DFT results

Formula	System	Method	Remark	Result
a free-standing (101) film of 8 cation layers cut from polar orthorhombic (Pca21) ZrO2	polar axis c, with 1 × (O replaced by N on the positive face and O replaced by F on the negative face) per 37 Å² cell	HSE06 on r2SCAN+rVV10 geometries	this method missed its lab check; the k-mesh can miss a band edge	bulk-based ionization potential (IP) of the positive polar face 7.21 eV; ionization energy (IE) from the bulk VBM at the face with negative polarization charge 8.11 eV
unsupported (11-20) slab of corundum-type α-Al2O3 (space group R-3c) containing 6 cation layers	indices based on a 4.8 × 4.8 × 13.0 Å unit cell, bare surfaces	one-shot HSE06 on r2SCAN+rVV10 orbitals and geometries	not checked against measurements; the k-mesh can miss a band edge	ionization energy averaged over both surfaces 8.11 eV; χ (mean of both faces) 3.05 eV; calculated bandgap energy (counting any surface states) 5.07 eV
free-standing (110) slab of tetragonal (P42/nmc) HfO2 with 6 cation layers	indices based on a 3.6 × 3.6 × 5.2 Å unit cell, -3% in-plane biaxial strain, no adsorbates	r2SCAN+rVV10	the same calculation in HSE06 missed its lab check; it may have no barrier to the lower form; only metastable; the k-mesh can miss a band edge	IE from the bulk valence band edge (two-face mean) 8.43 eV
free-standing (110) slab of polar orthorhombic (Pca21) Hf0.5Zr0.5O2 with 8 cation layers	P ∥ c, alternating Hf/Zr planes, 4 H2O(ads)/37 Å² on each face	one-shot HSE06 on r2SCAN+rVV10 orbitals and geometries	not checked against measurements; some molecules are loosely bound and turn easily; sensitive to the arrangement of H; the k-mesh can miss a band edge	ionization energy averaged over both surfaces 7.58 eV; χ (mean of both faces) 1.63 eV; calculated bandgap energy (counting any surface states) 5.94 eV
anatase TiO2 (001) (bulk I41/amd, free-standing slab, 6 cation layers)	in-plane lattice: relaxed, reference area: as cut, surfaces: bare	one-shot HSE06 on r2SCAN+rVV10 orbitals and geometries	not checked against measurements; the k-mesh can miss a band edge	ionization energy averaged over both surfaces 8.30 eV
free-standing (0001) film of 9 cation layers cut from layered hexagonal (P63/mmc) AlN	indices based on a 3.3 × 3.3 × 4.1 Å unit cell, bare surfaces	HSE06 on r2SCAN+rVV10 geometries	not checked against measurements; the k-mesh can miss a band edge	ionization energy averaged over both surfaces 5.77 eV; χ (mean of both faces) 1.33 eV; calculated bandgap energy (counting any surface states) 4.43 eV
free-standing (001) slab of polar orthorhombic (Pca21) HfO2 with 6 cation layers	c polar, 52 Å² 1×2 cell, 2 × (OH⁻ on the P+ surface, H⁺ on the P− surface), 2 Nd replacing Hf in the outermost cation layer at P−, 1 oxygen vacancy per cell	r2SCAN+rVV10	not checked against measurements; sensitive to the arrangement of H; the k-mesh can miss a band edge; 4f levels left out	ionisation energy of the positively polarised face 6.67 eV; ionisation potential at the negatively polarised face 5.30 eV; depth of the conduction band minimum below the vacuum level of the positive polar face 2.40 eV; electron affinity (negative polarization face) 1.03 eV; calculated bandgap energy (counting any surface states) 4.27 eV
free-standing (101) slab of tetragonal (P42/nmc) HfO2 with 6 cation layers	indexed on a 3.6 × 3.6 × 5.2 Å cell, 1×2 cell, bare, doped with 2 Al for Hf and 1 O vacancy per 89 Å² cell, dopants in the outermost cation layer	r2SCAN+rVV10	not checked against measurements; the k-mesh can miss a band edge	ionisation energy at the face closer to the dopants 7.01 eV; energy from the valence band maximum to the vacuum level at the far face 7.15 eV; depth of the conduction band minimum below the vacuum level of the face near the dopants 2.47 eV; electron affinity of the far surface 2.61 eV; calculated bandgap energy (counting any surface states) 4.53 eV